Simulation summary

formula, system, functional, remark, result
AlCl3 adsorbed on α-quartz SiO2(10-10) with 7.6 vicinal silanols per nm², "not dissociated, surface concentration 0.76E14 cm-2", r²SCAN+rVV10, -, minimum Al-O distance between adsorbate Al and surface O 1.85 angstrom; d_min(H···Cl) for O-H···Cl hydrogen bonds donated by the surface 2.23 angstrom; largest change in aluminum-chlorine bond length on adsorption 0.064 angstrom
"[AlMe2Cl]2 adsorbed on hydroxylated α-Al2O3(0001), with 15.3 bridging OH per nm²", "coverage 0.73 per nm², intact", r²SCAN+rVV10, "partly dissociated, with a bond stretched by over 18%", minimum Al-O distance between adsorbate Al and surface O 1.89 angstrom; d_min(H···Cl) for O-H···Cl hydrogen bonds donated by the surface 2.19 angstrom; largest change in aluminum-chlorine bond length on adsorption 3.457 angstrom; largest change in aluminum-carbon bond length on adsorption 0.046 angstrom